DFT results

Within one-shot HSE06 on r²SCAN+rVV10 orbitals and geometries, a free-standing (100) slab of polar orthorhombic (Pca21) ZrO2 with 6 cation layers (polar axis c, 1×2 cell, bare, doped with 1 Al for Zr and 1 interstitial H per 51 Å² cell, dopants in the outermost cation layer) (remark: the same calculation in r2SCAN+rVV10 missed its lab check; the doped film is only metastable; the doped film is only metastable with the dopants in the middle) is found to have a segregation energy from the film's middle (negative if favorable) of -1.702 eV per Al.